Simulation summary

Within r2SCAN+rVV10, wurtzite Zn0.67Mg0.33O with Li on 8.33% of the cation sites and compensating vacancies on 4.17% of the O sites (stress-free, one quasi-random Zn28Mg16Li4O46 cell) is found to have an effective coordination number of O of 4.0 and a mean bond length of O of 1.958 Å.

Within r2SCAN+rVV10, Ca-substituted Pbca Hf0.5Zr0.5O2 (antipolar orthorhombic), Ca/(all cations) = 3.12%, compensating O vacancy site fraction = 1.56% (clamped to the polar phase's (111) plane at 0% biaxial strain, in its own lowest orientation, one quasi-random Zr16Hf15CaO63 cell) is found to have an effective coordination number of O of 3.4 and a mean bond length of O of 2.141 Å.

Within r2SCAN+rVV10, Sc/Nb co-doped orthorhombic Pbcn HfO2 with 3.12% Sc and 3.12% Nb on the cation sites (stress-free, one quasi-random Hf30ScNbO64 cell) is found to have an effective coordination number of O of 2.9 and a mean bond length of O of 2.077 Å.

Within r2SCAN+rVV10, Y-substituted Pbca Hf0.5Zr0.5O2 (antipolar orthorhombic), Y/(all cations) = 6.25%, compensating O vacancy site fraction = 1.56% (clamped to the polar phase's (111) plane at +3% biaxial strain, in its own lowest orientation, one quasi-random Hf15Zr15Y2O63 cell) is found to have an effective coordination number of O of 3.4 and a mean bond length of O of 2.159 Å.

Within r2SCAN+rVV10, Pca21-phase ZrO2 doped with 3.12% Al and 3.12% Ga (cation-site basis) and containing 1.56% compensating O vacancies (O-site basis) (stress-free, one quasi-random Zr30AlGaO63 cell) is found to have an effective coordination number of O of 3.3 and a mean bond length of O of 2.122 Å.

Within r2SCAN+rVV10, P21/c ZrO2 with 6.25% of the cations replaced by Y and 6.25% by Ta (clamped to the polar phase's (001) plane at 0% biaxial strain, in its own lowest orientation, one quasi-random Zr28Y2Ta2O64 cell) is found to have an effective coordination number of O of 3.4 and a mean bond length of O of 2.138 Å.

the antipolar Pbca phase of Hf0.5Zr0.5O2 with 6.25% Ce substitution on the cation sublattice (clamped to the polar phase's (001) plane at -2% biaxial strain, in its own lowest orientation, one quasi-random Hf15Zr15Ce2O64 cell) was studied in r2SCAN+rVV10, where its effective coordination number of O equals 3.4 and its mean bond length of O equals 2.147 Å.

Within r2SCAN+rVV10, monoclinic P21/c Hf0.5Zr0.5O2 with 3.12% cation-site Mg doping and 1.56% of O sites vacant for charge compensation (clamped to the polar phase's (111) plane at +1% biaxial strain, in its own lowest orientation, one quasi-random Zr16Hf15MgO63 cell) is found to have an effective coordination number of O of 3.4 and a mean bond length of O of 2.121 Å.

tetragonal (P42/nmc) Hf0.5Zr0.5O2 with Sm on 6.25% of the cation sites and compensating vacancies on 1.56% of the O sites (stress-free, one quasi-random Hf15Zr15Sm2O63 cell) was studied in r2SCAN+rVV10 (remark: the tetragonal cell is distorted, and is tetragonal only on average), where its effective coordination number of O equals 3.4 and its mean bond length of O equals 2.152 Å.

Al-substituted Pbca Hf0.5Zr0.5O2 (antipolar orthorhombic), Al/(all cations) = 6.25%, compensating O vacancy site fraction = 1.56% (clamped to the polar phase's (111) plane at -3% biaxial strain, in its own lowest orientation, one quasi-random Hf15Zr15Al2O63 cell) was studied in r2SCAN+rVV10, where its effective coordination number of O equals 3.3 and its mean bond length of O equals 2.101 Å.

P21/c monoclinic ZrO2 with 3.12% Y and 3.12% Ga cation-site substitution and 1.56% compensating O-site vacancies (stress-free, one quasi-random Zr30YGaO63 cell) was studied in r2SCAN+rVV10, where its effective coordination number of O equals 3.4 and its mean bond length of O equals 2.136 Å.

Within r2SCAN+rVV10, Sc/Ta co-doped orthorhombic Pbcn ZrO2 with 12.5% Sc and 12.5% Ta on the cation sites (stress-free, one quasi-random Zr24Sc4Ta4O64 cell) is found to have an effective coordination number of O of 2.8 and a mean bond length of O of 2.075 Å.

Within r2SCAN+rVV10, tetragonal (P42/nmc) ZrO2 with Lu on 12.5% of the cation sites and Ta on 12.5% of the cation sites (stress-free, one quasi-random Zr24Lu4Ta4O64 cell) is found to have an effective coordination number of O of 3.2 and a mean bond length of O of 2.135 Å.

Ga-substituted polar orthorhombic Hf0.5Zr0.5O2 with Ga on 6.25% of cation sites and 1.56% of the O sites vacant to compensate it (clamped to the polar phase's (001) plane at +2% biaxial strain, in its own lowest orientation, one quasi-random Hf15Zr15Ga2O63 cell) was studied in r2SCAN+rVV10, where its effective coordination number of O equals 3.2 and its mean bond length of O equals 2.126 Å.

antipolar orthorhombic (Pbca) HfO2 with La on 6.25% of the cation sites and Nb on 6.25% of the cation sites (stress-free, one quasi-random Hf28La2Nb2O64 cell) was studied in r2SCAN+rVV10, where its effective coordination number of O equals 3.3 and its mean bond length of O equals 2.133 Å.

Within r2SCAN+rVV10, polar orthorhombic (Pca21) Hf0.5Zr0.5O2 with Dy on 12.5% of the cation sites and compensating vacancies on 3.12% of the O sites (stress-free, one quasi-random Hf14Zr14Dy4O62 cell) is found to have an effective coordination number of O of 3.4 and a mean bond length of O of 2.145 Å.